DFT results

* Ca₄LaSr₂ (P3m1): HISS density of states within about 0.4 eV of the Fermi energy 1.053 states/eV per atom
* Cd₃MgSe₄ (P-43m), antimony on the selenium site, 1 in 16: r²SCAN-L (remark: doubtful: it includes the strain energy of another functional's geometry) substitution energy E_sub 2.68 eV
* AsRu₆Ti₅ (Immm), (001) slab, 19.3 Å film: BEEF-vdW electron work function 4.68 eV
* Ca₃N₈SrZr₄ (C2/m): r²SCAN-L (remark: doubtful: it includes the strain energy of another functional's geometry) alloy formation enthalpy from the Imma parent compounds CaZrN₂ and SrZrN₂ 31.10 meV atom⁻¹